Calculated properties

cesium copper fluoride Cs6Cu2F9 (#8) / GGA-PBE / E_f -2.28 eV per atom
intermetallic NbCoRhAl (#216) / r2SCAN meta-GGA / E_f -0.61 eV per atom
Rb3NaCr2O8 (P-3m1), no spin / r2SCAN meta-GGA / E_f -2.14 eV per atom
potassium silver iron oxide KAgFe2O4 (#164) / r2SCAN+U / E_f -1.42 eV per atom
Li2BO2F (#26) / HSE06 hybrid DFT / E_f -2.66 eV per atom
Cs7Co7O16 (P-4) / r2SCAN+U / E_f -1.26 eV per atom
strontium iron oxide Sr4FeO5 (#71) / r2SCAN+U / E_f -2.75 eV per atom
rock salt YS / GGA-PBE / E_f -2.03 eV per atom
La4Pt3As2Te2 (#44) / GGA-PBE / E_f -1.31 eV per atom
BaLu(BO3)(CO3) (#11) / GGA-PBE / E_f -2.65 eV per atom
AlVF6 (R-3) / r2SCAN meta-GGA / E_f -3.57 eV per atom
rubidium potassium thallium fluoride Rb2KTlF6 (#225) / r2SCAN meta-GGA / E_f -2.64 eV per atom
Fe2O(AsO4) (#9) / GGA-PBEsol / E_f -1.19 eV per atom
sodium lithium niobium oxide NaLi2NbO4 (#31) / r2SCAN meta-GGA / E_f -2.53 eV per atom
yttrium copper phosphide Y2Cu4P5 (#139) / r2SCAN meta-GGA / E_f -0.74 eV per atom
AgCO3 (Pmn21) / rev-vdW-DF2 / E_f -0.84 eV per atom